We ran MACE-MPA-0+D3(BJ) (machine-learned potential) on Ge3N8Zr3 (space group Imm2) and found that its G_Hill is 63.13 GPa, its aggregate Young's modulus Y (VRH) is 168.1 GPa, its polycrystalline Poisson's ratio ν (Hill average) is 0.331, its aggregate compressional wave velocity VP is 6.508 km s⁻¹, its shear sound speed (polycrystalline) is 3.269 km s⁻¹ and its Debye temperature (elastic) is 475.2 K.